revTPSS run on Na3Al3Ga2N6 [P-6] finished: N(E) within ~0.4 eV of EF = 0.226 states/eV per atom
DFT (r2SCAN) run on Ruddlesden–Popper Sr4V3O10 (remark: not the ground state) finished: N(E) within ~0.4 eV of EF = 0.302 states/eV per atom, spin polarization near the Fermi level = 90.66 %, maximum atom-resolved spin moment = 1.046 μB
hybrid DFT (HSE06) run on SrMg2Ir4Si4 [I-42m], -3% uniaxial strain along [100] finished: N(E) within ~0.4 eV of EF = 0.320 states/eV per atom
optB86b-vdW run on cubic LiZrNiIn [P-43m] finished: N(E) within ~0.4 eV of EF = 0.546 states/eV per atom
DFT (r2SCAN) run on tetragonal NbAu6Ni [P4/mmm] (remark: doubtful: two programs disagree under PBEsol) finished: N(E) within ~0.4 eV of EF = 1.156 states/eV per atom, maximum atom-resolved spin moment = 0.000 μB
HSEsol run on orthorhombic Ru3Ir2PdNi6 [Pmm2], on the lattice of Fe3Ir2PdNi6 finished: N(E) within ~0.4 eV of EF = 0.883 states/eV per atom
r2SCAN+rVV10 run on triclinic Lu4Sc2CoO12 [P1] finished: N(E) within ~0.4 eV of EF = 0.400 states/eV per atom, spin polarization near the Fermi level = -47.93 %, maximum atom-resolved spin moment = 1.615 μB
DFT (PBEsol) run on MgNi8 [I4/mmm], spins ferromagnetic finished: N(E) within ~0.4 eV of EF = 1.542 states/eV per atom, spin polarization near the Fermi level = -48.32 %, maximum atom-resolved spin moment = 0.492 μB
DFT (LDA) run on orthorhombic FeCo10Ni [Pmm2] finished: N(E) within ~0.4 eV of EF = 1.270 states/eV per atom, spin polarization near the Fermi level = -21.59 %, maximum atom-resolved spin moment = 2.136 μB
DFT (PBEsol) run on rhombohedral V3RhGaTe8 [R3m] finished: N(E) within ~0.4 eV of EF = 0.569 states/eV per atom, spin polarization near the Fermi level = -21.04 %, maximum atom-resolved spin moment = 0.586 μB
vdW-DF2 run on trigonal SnMo3Se2Te6 [P3m1] finished: N(E) within ~0.4 eV of EF = 0.284 states/eV per atom
r2SCAN+rVV10 run on monoclinic Ti2ZrMoSe8 [C2/m], -1.5% biaxial strain in the (100) plane finished: N(E) within ~0.4 eV of EF = 0.314 states/eV per atom, spin polarization near the Fermi level = 39.18 %, maximum atom-resolved spin moment = 1.520 μB, energy relative to the unstrained structure = 4.264 meV per atom, mean in-plane stress σ∥ (positive = tensile) = -2.032 GPa
DFT (r2SCAN) run on orthorhombic Tl2YBiS4 [Cmmm], P2/m order with 62% unlike pairs finished: N(E) within ~0.4 eV of EF = 0.359 states/eV per atom
DFT (r2SCAN) run on orthorhombic HfPd [Pmma], on the lattice of TiPd finished: N(E) within ~0.4 eV of EF = 0.678 states/eV per atom
DFT (r2SCAN) run on Y10CdAg [Pmmm] finished: N(E) within ~0.4 eV of EF = 1.439 states/eV per atom, energy relative to the I4/mmm ordering = -1.172 meV per atom
mBEEF run on orthorhombic Nb3Mo13 [Amm2] finished: N(E) within ~0.4 eV of EF = 0.539 states/eV per atom